amorphous In-Zn oxide (In:Zn = 1:2), interstitial H (charge 0; as H on metal; nearest metals Zn at 1.8 Å, Zn at 1.8 Å, In at 3.0 Å, In at 3.1 Å and Zn at 3.2 Å)
functional: DFT-HSE06
remark: not checked against measurements; a learned potential made the glass; the structure isn't a minimum in HSE06
energy above the mean of the adjacent charge states, positive if this form is never stable, only the hydride counted at -1: 2.28 eV

amorphous In-Ga-Zn oxide (In:Ga:Zn = 5:1:6), O vacancy holding one H (charge 0; as H on metal; the missing O was bonded to 2 In and 2 Zn; nearest metals In at 1.7 Å, In at 2.1 Å, Zn at 2.5 Å, Zn at 2.7 Å and Zn at 2.9 Å)
functional: DFT-HSE06
remark: not checked against measurements; a learned potential made the glass; it may ionize in a larger cell
ΔE vs. the mean of the q+1 and q−1 charge states (state q never stable if ΔE > 0): 1.08 eV